We ran r2SCAN+rVV10 on Nb2CBr2 (R-3m) and found that its net magnetization is 0.00 μB per atom. When ordered Hg0.5Cd0.5Se (R3m) is calculated with r2SCAN+rVV10, the gravimetric O2 uptake in the first step is 10.2 %. When B1 AgBr is calculated with AFQMC on cohesion (with the RPA's size correction), the AFQMC atomization energy per atom is 2.64 eV/atom and the correlation share of E_coh is 43 %. When it is measured, the cohesive energy is 118.7 kcal/mol (NaCl type). We ran an optimally tuned hybrid (PBE-based, with a spin-orbit correction) on GeO2 (Cmmm) and found that its calculated Eg,dir − Eg,fund (OT hybrid functional) is 0.00 eV.